First-principles data

An F atom (bonded to Sn, and to Cu of the surface; one of 3 alike) of intact adsorbed SnF4 on bare Cu(111) surface (θ = 1.14 nm⁻²) was studied in RPBE ΔSCF on r2SCAN+rVV10 geometries (remark: its lab check passed, but had no case like this; partly dissociated, with a bond stretched by over 18%), where its BE(F 1s) relative to the Fermi edge with single-line experimental calibration equals 683.59 eV. An added F atom (bonded to 1 Al at 1.73 Å and 1 In at 2.30 Å with an angle of 117°; 2.3 Å into the amorphous Al2O3 from the interface) at an O vacancy with added F (charge +1; 2.3 Å into the amorphous Al2O3 from the interface) in a stack of amorphous Al2O3 on amorphous InGaZnO4 was studied in HSE06 ΔSCF (remark: atoms' shifts narrowly missed their lab check; one small model of the interface), where its core-level F 1s binding energy (on a scale that puts the mean O 1s line of the amorphous Al2O3 at 531 eV, calibrated to one measured line of each element) equals 686.00 eV. An F atom (bonded to S; F-S 1.54 Å) of intact adsorbed SF4 on Al2O3(0001) (α phase, clean surface) (θ = 0.73 nm⁻²) was studied in PBEsol ΔSCF on r2SCAN+rVV10 geometries (remark: its lab check passed, but had no case like this; partly dissociated, with a bond stretched by over 18%; at best metastable, as a reacted form is lower; less sure, as electrons probably drifted into a level that the hole pulls down), where its F 1s BE (vs. E_vac of the adsorbate-free surface, one-point calibration to experiment) equals 693.62 eV. Within HSE06 ΔSCF on r2SCAN+rVV10 geometries, an F atom (bonded to Xe, and to Zr of the surface) of intact adsorbed XeF2 on clean monoclinic ZrO2(-111) surface (θ = 0.75 nm⁻²) (remark: its lab check passed, but had no case like this; at best metastable, as a reacted form is lower; less sure, as electrons probably drifted into a level that the hole pulls down) is found to have a F 1s BE (vs. E_vac of the adsorbate-free surface, one-point calibration to experiment) of 690.46 eV. Within PBEsol ΔSCF on r2SCAN+rVV10 geometries, an F atom (bonded to C; one of 3 alike) of intact adsorbed CF4 on fluorinated m-HfO2(001) with 7.6 bridging F/nm² (θ = 0.95 nm⁻²) (remark: its lab check passed, but had no case like this; one of several forms of this termination; the surface is metastable, as it has a lower form) is found to have a F 1s BE (vs. E_vac of the adsorbate-free surface, one-point calibration to experiment) of 695.00 eV. Within PBEsol ΔSCF on r2SCAN+rVV10 geometries, an F atom (in F6Mo; bonded to Mo; accepting an H bond from O; one of 5 alike) of reacted MoF6 (split into F5Mo (on Ge) and F (on Si)) on Si0.5Ge0.5(100), with OH on each dimer's Si and H on its Ge, on alternate sides of the row (coverage 0.82 per nm²) (remark: its lab check passed, but had no case like this; one random arrangement of the alloy; other products may be lower; less sure, as electrons probably drifted into a level that the hole pulls down) is found to have a F 1s BE (vs. E_vac of the adsorbate-free surface, one-point calibration to experiment) of 688.85 eV. A surface F atom (bonded to Al, and to Zn of the adsorbate; 0.1 Å below the adsorbate-free surface's top heavy atom) beside intact adsorbed ZnEt2 on AlN(0001) with 3/4 ML of F (1 ML = one per top-layer Al atom) (θ = 1.00 nm⁻²) was studied in PBEsol ΔSCF on r2SCAN+rVV10 geometries (remark: its lab check passed, but had no case like this; the slab has an unscreened polarization field; the slab's own field lowers the top's lines by roughly 0.55 eV against the substrate's; at best metastable, as a reacted form is lower; a bond of the surface opens), where its F 1s BE (vs. E_vac of the adsorbate-free surface, one-point calibration to experiment) equals 691.67 eV. Within PBEsol ΔSCF on r2SCAN+rVV10 geometries, an F atom (bonded to C of the surface) of reacted ClF3 (split into ClF (with no bond to the surface), CH3F (with CH3 from the slab, with no bond to the surface) and F (on Si)) on CH3-terminated Si(111) (one CH3 per surface Si atom) (θ = 0.87 nm⁻²) (remark: other products may be lower; less sure, as electrons probably drifted into a level that the hole pulls down) is found to have a F 1s BE (vs. E_vac of the adsorbate-free surface, one-point calibration to experiment) of 691.55 eV.